Simulation summary

r²SCAN+rVV10 gives the reaction MoO2Br* + H2 → MoHOBr(OH)* on AlN(0001), with NH2 on three in four of the top Al atoms and NH3 on the rest, carrying the product of N-H* + MoO2Br2 → N-MoO2Br* + HBr (1.00 nm² cell) (remark: not checked against measurements; the polar slab has an unscreened field; the precursor's own reaction is doubtful; the reference surface relaxed to a lower form) a transition-state energy relative to the separated reactants of 1.44 eV and an energy change of reaction from isolated reactants to adsorbed products of 0.74 eV.
rev-vdW-DF2//r²SCAN+rVV10 predicts that the reaction [C8H17S]* + Ru(EtCp)2 → EtCp* + [C8H17S]Ru(EtCp) (Ru(EtCp)2 = bis(ethylcyclopentadienyl)ruthenium) at a full inhibitor layer of 1-octanethiol (bound by OctSH → C8H17S* + ½ H2; 5.7 per nm²), less one molecule per cell, on clean ruthenium (0001) surface (supercell area of 1.57 nm²) (remark: not checked against measurements; a higher saddle may lie on the way; an inhibitor lifts off the surface, over an unknown barrier; from a constrained structure, not a true saddle; includes a rearrangement of the surface; the reference layer relaxed to a lower form; the top may be a constrained point on the way into the layer) has a transition-state energy relative to the separated reactants of 2.97 eV and an activation barrier from the adsorbed state of 3.46 eV.
rev-vdW-DF2//r²SCAN+rVV10 gives the reaction [C4H9S]* + SiH2(NEt2)2 → NEt2* + [C4H9S]SiH2(NEt2) (SiH2(NEt2)2 = bis(diethylamino)silane) at a full inhibitor layer of butanethiol (bound by BuSH → C4H9S* + ½ H2; 6.1 per nm²) on clean tungsten (110) surface (supercell area of 1.48 nm²) (remark: not checked against measurements; from a constrained structure, not a true saddle) a transition-state energy relative to the separated reactants of 9.08 eV and an activation barrier from the adsorbed state of 9.49 eV.
optB88-vdW//r²SCAN+rVV10 predicts that the reaction Ru(tmm)(CO)3 → Ru(tmm)(CO)2* + CO (Ru(tmm)(CO)3 = tricarbonyl(trimethylenemethane)ruthenium) at a full inhibitor layer of acetylacetone (enol) (bound by Hacac + OH* → C5H7O2* + H2O; 2.5 per nm²) on disordered RuO₂ layer on Ru(0001), with 3.8 OH per nm² (a model of ruthenium's native oxide) (supercell area of 1.57 nm²) (remark: not checked against measurements; from a constrained structure, not a true saddle; its electronic state is in doubt; one patch of a glass that a learned potential made; the constraint may raise the top; the true top may be higher) has a transition-state energy relative to the separated reactants of 0.51 eV, an activation barrier from the adsorbed state of 1.68 eV and a change in transition-state energy due to the inhibitor (inhibited − uninhibited, most favorable site on each) of 0.22 eV.
r²SCAN+rVV10 predicts that the reaction HfCl4 → HfCl3* + Cl* at a full inhibitor layer of HCOOH (bound by HCOOH + OH* → CHO2* + H2O; 6.7 per nm²) on amorphous HfO₂ surface with an OH density of 6.7 nm⁻² (supercell area of 1.19 nm²) (remark: not checked against measurements; from a constrained structure, not a true saddle; one patch of a glass that a learned potential made; other bonds change too) has a transition-state energy relative to the separated reactants of 0.51 eV, an activation barrier from the adsorbed state of 1.79 eV and a change in transition-state energy due to the inhibitor (inhibited − uninhibited, most favorable site on each) of 2.78 eV.
optB88-vdW//r²SCAN+rVV10 predicts that the reaction O-[C3H9Si]* + WOCl4 → O-WCl4(O[C3H9Si])* at a full inhibitor layer of (dimethylamino)trimethylsilane (bound by SiMe3(NMe2) + H* → SiC3H9* + C2H7N; 2.7 per nm²) on amorphous Al2O3 with 7.2 OH per nm² (1.11 nm² cell) (remark: not checked against measurements; one patch of a glass that a learned potential made; the slab has a lower form) has a transition-state energy relative to the separated reactants of 0.65 eV, an activation barrier from the adsorbed state of 1.54 eV and an energy change of reaction from isolated reactants to adsorbed products of -0.99 eV.
optB88-vdW//r²SCAN+rVV10 gives the reaction O-H* + MoO2Cl2 → O-MoO2Cl* + HCl at a full inhibitor layer of (dimethylamino)dimethyl(octyl)silane (bound by SiMe2(nOct)(NMe2) + H* → SiC10H23* + C2H7N; 2.8 per nm²) on amorphous SiO₂ surface with an OH density of 4.1 nm⁻² (supercell area of 1.45 nm²) (remark: not checked against measurements; an unconfirmed saddle; one patch of a glass that a learned potential made; the slab has a lower form) a transition-state energy relative to the separated reactants of 1.54 eV and an activation barrier from the adsorbed state of 2.38 eV.
HSE06-D3(BJ)//r²SCAN+rVV10 gives the reaction Mo(NMe2)3* + H2 → MoH(NMe2)2* + HNMe2 (with further changes of bonds) on hydroxylated monoclinic ZrO2(-111), with 4.5 bridging OH per nm², carrying the product of O-H* + Mo(NMe2)4 → O-Mo(NMe2)3* + HNMe2 (supercell area of 1.33 nm²) (remark: not checked against measurements; a barrierless path may exist; the precursor's own reaction is doubtful) a transition-state energy relative to the separated reactants of 0.62 eV.